Simulation summary

1. Br/Si(001)-(2×1), reaction H2(g) + Br* → H* + HBr(g) (exchange with a surface group; the two bonds swap partners) at a surface Si atom, cell cross-section 2.36 nm² parallel to the surface: transition-state theory on r2SCAN+rVV10 (remark: not checked against measurements) log10 of the rate of crossing the barrier in s⁻¹ (from the gas at 1 Torr, per free site, 400 °C) -10.9, log10 of the rate of crossing the barrier in s⁻¹ (from the gas at 1 Torr, per free site, 600 °C) -7.5, log10 of the rate of crossing the barrier in s⁻¹ (from the gas at 1 Torr, per free site, 800 °C) -5.3, log10 of the rate of crossing the barrier in s⁻¹ (from the gas at 1 Torr, per free site, 1000 °C) -3.8
2. a-SiO2 with 4.1 F/nm², ligand transfer F* + Al(CH3)3 → CH3* + AlF(CH3)2, which hands CH3 to a top Si atom (originally bonded to 3 O and 1 F), simulation cell with a 1.45 nm² cross-section parallel to the surface: transition-state theory on RPBE//r2SCAN+rVV10 (remark: r2SCAN+rVV10 missed its lab check on barriers; one patch of a glass that a learned potential made) log10 of the rate of crossing the barrier in s⁻¹ (from the gas at 1 Torr, per free site, 150 °C) -15.4, log10 of the rate of crossing the barrier in s⁻¹ (from the gas at 1 Torr, per free site, 250 °C) -12.7, log10 of the rate of crossing the barrier in s⁻¹ (from the gas at 1 Torr, per free site, 350 °C) -10.8
3. H-terminated Ge(111), reaction SiH2Cl2(g) + H* → SiHCl2* + H2(g) (exchange with a surface group; the two bonds swap partners) at a surface Ge atom, cell cross-section 1.25 nm² parallel to the surface: transition-state theory on ωB97M-V//r2SCAN+rVV10 (remark: not checked against measurements) log10 of the rate of crossing the barrier in s⁻¹ (from the gas at 1 Torr, per free site, 300 °C) -18.5, log10 of the rate of crossing the barrier in s⁻¹ (from the gas at 1 Torr, per free site, 400 °C) -15.4, log10 of the rate of crossing the barrier in s⁻¹ (from the gas at 1 Torr, per free site, 500 °C) -13.1, log10 of the rate constant of crossing the barrier in s⁻¹ (from the adsorbed state, 300 °C) -9.7, log10 of the rate constant of crossing the barrier in s⁻¹ (from the adsorbed state, 400 °C) -6.4, log10 of the rate constant of crossing the barrier in s⁻¹ (from the adsorbed state, 500 °C) -4.0
4. chlorinated m-HfO2(-111) with Cl coverages of 2.3 nm⁻² terminal and 6.9 nm⁻² bridging, etch step *HfCl2 + HCl(g) → *HfCl2-Cl + H (on 1 O) (HCl splitting its H-Cl bond), at a site where one Hf atom starts bonded to O at 1.98, O at 2.03, O at 2.06, O at 2.17, O at 2.31, Cl at 2.42, Cl at 2.73 Å, 1.31 nm² cell: transition-state theory on r2SCAN+rVV10 (remark: not checked against measurements; includes the strain of a crowded layer) log10 of the rate of crossing the barrier in s⁻¹ (from the gas at 1 Torr, per free site, 25 °C) -29.8, log10 of the rate of crossing the barrier in s⁻¹ (from the gas at 1 Torr, per free site, 250 °C) -16.1, log10 of the rate of crossing the barrier in s⁻¹ (from the gas at 1 Torr, per free site, 600 °C) -8.8, log10 of the rate constant of crossing the barrier in s⁻¹ (from the adsorbed state, 25 °C) -24.7, log10 of the rate constant of crossing the barrier in s⁻¹ (from the adsorbed state, 250 °C) -9.3, log10 of the rate constant of crossing the barrier in s⁻¹ (from the adsorbed state, 600 °C) -1.2
5. β-Si3N4(0001) with OH and NH coverages of 6.0 and 6.0 nm⁻², etch step (*N)2(*NH)Si(OH) + HF(g) → (*N)2SiF(OH)···*NH2 (HF adding across the Si-N back bond (to *NH), with a neighbouring group of the surface as the proton's relay), computational cell spanning 1.50 nm² in the surface plane: transition-state theory on rev-vdW-DF2//r2SCAN+rVV10 (remark: r2SCAN+rVV10 missed its lab check on barriers; the surface is metastable, as it has a lower form) log10 of the rate of crossing the barrier in s⁻¹ (from the gas at 1 Torr, per free site, 25 °C) -8.2, log10 of the rate of crossing the barrier in s⁻¹ (from the gas at 1 Torr, per free site, 250 °C) -3.7, log10 of the rate of crossing the barrier in s⁻¹ (from the gas at 1 Torr, per free site, 600 °C) -1.3, log10 of the rate constant of crossing the barrier in s⁻¹ (from the adsorbed state, 25 °C) -6.1, log10 of the rate constant of crossing the barrier in s⁻¹ (from the adsorbed state, 250 °C) 1.8, log10 of the rate constant of crossing the barrier in s⁻¹ (from the adsorbed state, 600 °C) 6.0
6. δ-phase ZnCl2(100), ligand transfer Cl* + HCOOH → HCOO* + HCl, which hands HCOO to a top Zn atom (originally bonded to 4 Cl), simulation cell with a 1.82 nm² cross-section parallel to the surface: transition-state theory on rev-vdW-DF2//r2SCAN+rVV10 (remark: r2SCAN+rVV10 missed its lab check on barriers; a lower path may exist) log10 of the rate of crossing the barrier in s⁻¹ (from the gas at 1 Torr, per free site, 150 °C) -6.8, log10 of the rate of crossing the barrier in s⁻¹ (from the gas at 1 Torr, per free site, 250 °C) -5.3, log10 of the rate of crossing the barrier in s⁻¹ (from the gas at 1 Torr, per free site, 350 °C) -4.2, log10 of the rate constant of crossing the barrier in s⁻¹ (from the adsorbed state, 150 °C) 0.9, log10 of the rate constant of crossing the barrier in s⁻¹ (from the adsorbed state, 250 °C) 3.1, log10 of the rate constant of crossing the barrier in s⁻¹ (from the adsorbed state, 350 °C) 4.6
7. otherwise H-covered Si(110), reaction SiHCl3(g) → SiHCl2* + Cl* (dissociative adsorption; SiHCl2 goes to the Ge atom and Cl to the Si atom) at two bonded surface atoms (bare Si and bare Ge), 1.25 nm² cell: transition-state theory on RPBE//r2SCAN+rVV10 (remark: r2SCAN+rVV10 missed its lab check on barriers) log10 of the rate of crossing the barrier in s⁻¹ (from the gas at 1 Torr, per free site, 400 °C) -5.3, log10 of the rate of crossing the barrier in s⁻¹ (from the gas at 1 Torr, per free site, 600 °C) -3.8, log10 of the rate of crossing the barrier in s⁻¹ (from the gas at 1 Torr, per free site, 800 °C) -2.8, log10 of the rate of crossing the barrier in s⁻¹ (from the gas at 1 Torr, per free site, 1000 °C) -2.2
8. unmodified β-Ga2O3(010) surface, ligand transfer O* + CCl4 → O-CCl3* + Cl*, which hands Cl to a top Ga atom (originally bonded to 3 O), simulation cell with a 1.37 nm² cross-section parallel to the surface: transition-state theory on HSE06-D3(BJ)//r2SCAN+rVV10 (remark: not checked against measurements; its electronic state is in doubt; the path was followed in a higher electronic state; the surface is metastable, as it has a lower form) log10 of the rate of crossing the barrier in s⁻¹ (from the gas at 1 Torr, per free site, 150 °C) 3.6, log10 of the rate of crossing the barrier in s⁻¹ (from the gas at 1 Torr, per free site, 250 °C) 3.3, log10 of the rate of crossing the barrier in s⁻¹ (from the gas at 1 Torr, per free site, 350 °C) 3.1, log10 of the rate constant of crossing the barrier in s⁻¹ (from the adsorbed state, 150 °C) 5.5, log10 of the rate constant of crossing the barrier in s⁻¹ (from the adsorbed state, 250 °C) 6.9, log10 of the rate constant of crossing the barrier in s⁻¹ (from the adsorbed state, 350 °C) 7.9
9. uncovered Cu(111) surface, reaction EtSH → SEt* + H* (dissociative adsorption), cell cross-section 0.88 nm² parallel to the surface: transition-state theory on RPBE//r2SCAN+rVV10 (remark: r2SCAN+rVV10 missed its lab check on barriers) log10 of the rate of crossing the barrier in s⁻¹ (from the gas at 1 Torr, per free site, 300 °C) -3.5, log10 of the rate of crossing the barrier in s⁻¹ (from the gas at 1 Torr, per free site, 400 °C) -2.7
10. TiN(111), with a full layer of NH in the places of the next N, reaction N-H* + TiCl4 → N-TiCl3* + HCl (first ligand exchange), cell cross-section 0.93 nm² parallel to the surface: transition-state theory on r2SCAN+rVV10 (remark: this method missed its lab check on barriers; a higher saddle may lie on the way; a lower path may exist) log10 of the rate of crossing the barrier in s⁻¹ (from the gas at 1 Torr, per free site, 300 °C) 3.9, log10 of the rate of crossing the barrier in s⁻¹ (from the gas at 1 Torr, per free site, 400 °C) 3.5, log10 of the rate constant of crossing the barrier in s⁻¹ (from the adsorbed state, 100 °C) 1.2, log10 of the rate constant of crossing the barrier in s⁻¹ (from the adsorbed state, 200 °C) 3.3, log10 of the rate constant of crossing the barrier in s⁻¹ (from the adsorbed state, 300 °C) 4.6, log10 of the rate constant of crossing the barrier in s⁻¹ (from the adsorbed state, 400 °C) 5.6
11. Si(001)-2x1:H containing one C atom in the subsurface position right below the reaction site, reaction SiH4(g) + H* → SiH3* + H2(g) (exchange with a surface group; the molecule's Si atom gives one of its own H atoms to the leaving group, and takes the surface's) at a surface Si atom, cell cross-section 2.36 nm² parallel to the surface: transition-state theory on HSE06-D3(BJ)//r2SCAN+rVV10 (remark: not checked against measurements) log10 of the rate of crossing the barrier in s⁻¹ (from the gas at 1 Torr, per free site, 400 °C) -10.7, log10 of the rate of crossing the barrier in s⁻¹ (from the gas at 1 Torr, per free site, 600 °C) -7.0, log10 of the rate of crossing the barrier in s⁻¹ (from the gas at 1 Torr, per free site, 800 °C) -4.6, log10 of the rate of crossing the barrier in s⁻¹ (from the gas at 1 Torr, per free site, 1000 °C) -3.0, log10 of the rate constant of crossing the barrier in s⁻¹ (from the adsorbed state, 400 °C) -3.9, log10 of the rate constant of crossing the barrier in s⁻¹ (from the adsorbed state, 600 °C) 0.1
12. fluorinated monoclinic ZrO2(-111), with 18.0 F per nm², ligand transfer F* + BCl3 → Cl* + BFCl2, which hands Cl to a top Zr atom (originally bonded to 5 F and 3 O; already with 2 Cl in place of as many F), 1.33 nm² cell: transition-state theory on HSE06-D3(BJ)//r2SCAN+rVV10 (remark: r2SCAN+rVV10 missed its lab check on barriers; a surface atom is also pulled from its site; the starting surface has a lower form; the surface is metastable, as it has a lower form) log10 of the rate of crossing the barrier in s⁻¹ (from the gas at 1 Torr, per free site, 150 °C) -4.1, log10 of the rate of crossing the barrier in s⁻¹ (from the gas at 1 Torr, per free site, 250 °C) -3.2, log10 of the rate of crossing the barrier in s⁻¹ (from the gas at 1 Torr, per free site, 350 °C) -2.5, log10 of the rate constant of crossing the barrier in s⁻¹ (from the adsorbed state, 150 °C) 0.5, log10 of the rate constant of crossing the barrier in s⁻¹ (from the adsorbed state, 250 °C) 2.6, log10 of the rate constant of crossing the barrier in s⁻¹ (from the adsorbed state, 350 °C) 3.9
13. clean GaAs(001)-c(4×4)β surface, reaction PH3(g) → PH2* + H* (dissociative adsorption) at the two atoms of one dimer (bare As and bare As), middle dimer of the dimer group, 1.28 nm² slab cell: transition-state theory on r2SCAN+rVV10 (remark: this method missed its lab check on barriers) log10 of the rate of crossing the barrier in s⁻¹ (from the gas at 1 Torr, per free site, 400 °C) -9.5, log10 of the rate of crossing the barrier in s⁻¹ (from the gas at 1 Torr, per free site, 550 °C) -7.2, log10 of the rate of crossing the barrier in s⁻¹ (from the gas at 1 Torr, per free site, 700 °C) -5.6, log10 of the rate constant of crossing the barrier in s⁻¹ (from the adsorbed state, 400 °C) -2.0, log10 of the rate constant of crossing the barrier in s⁻¹ (from the adsorbed state, 550 °C) 0.5